{"formula": "CoAl5", "sg": "I4/mcm, No. 140", "xc": "r2SCAN", "net moment [μB/atom]": 0.00}